Task: estimate the DFT (r2SCAN) result for tetragonal Au1 Nb1 Ti1 (P4/nmm).
Answer: magnetic moment per atom 0.00 μB/atom

Q: What does r2SCAN+rVV10 with independent particles and G0W0's gap, at long wavelengths give for monoclinic Ge1 Hf1 Sb2 Te6 (Cm) (gap: G0W0, wavelength: 1064, thickness: 500)?
A: The static refractive index in the independent-particle approximation is 4.03 and the IPA birefringence Δn(0) in the static limit is 0.416.

Q: What does DFT (r2SCAN) give for orthorhombic Na1 Se4 Ta2 (Imm2)?
A: The mean atomic volume is 23.1 A^3/atom.

Q: What does DFT (r2SCAN) give for rhombohedral As7 Cu3 Ge4 (R3)?
A: The mean atomic volume is 21.5 A^3/atom.

Q: What does full matrix elements in PBEsol, on HSE06's bands give for RbAlTe2 (I4/mcm) (carriers: electrons)?
A: The μn computed using full matrix elements is 110 cm²/(V s).

Task: estimate the r2SCAN+rVV10 result for orthorhombic ordered Na0.25Li0.75I (Pca2_1).
Answer: total (electronic + ionic) dielectric constant 4.7

Task: estimate the DFT (r2SCAN) result for L12 Pt3Ag (Pm-3m).
Answer: magnetic moment per atom 0.00 μB/atom

Q: What does DFT (r2SCAN) give for Fe3Ge (Fm-3m)?
A: The D_calc is 8.38 g/cm3, the energy relative to competing phases is 65 meV per atom, the E_coh is 4.48 eV atom⁻¹ and the density of states at the Fermi level is 0.71 per eV per atom.

Q: What does r2SCAN+U give for monoclinic nickel trifluoride (C2/c)?
A: The magnetic moment per atom is 0.25 μB/atom.

Measurements on SrS (Fm-3m) find a linear thermal expansion coefficient of 14 10⁻⁶/K (rock salt, 298 K).
Task: estimate the PBEsol, quasi-harmonic to first order result for rock salt strontium sulphide.
Answer: αL (directional mean, 300 K, PBEsol) 13.4 ppm/°C, linear thermal expansivity α averaged from 300 K to 1000 K using the PBEsol functional 14.0 ppm/°C and mode-averaged Grüneisen parameter at room temperature calculated with the PBEsol functional 1.43

Q: What does r2SCAN, for the best-conducting or the mean polarisation give for orthorhombic Ga3 Pd5 (Cmmm)?
A: The lowest plasmon energy ħω_p (highest-conductivity or averaged polarization) is 14.42 eV.

As measured, SnSe2 (CdI2 type (C6), P-3m1) has a smallest direct gap of 1.62 eV (direct transition, optical absorption). As measured, SnSe2 (trigonal, P-3m1) has a density of 6.01 g/cm³.
Q: What does HSE06+D3 give for 4H-tin(IV) selenide?
A: The theoretical minimum direct band gap is 1.29 eV, the D_calc is 6.21 g/cm3 and the energy relative to competing phases is -63 meV per atom.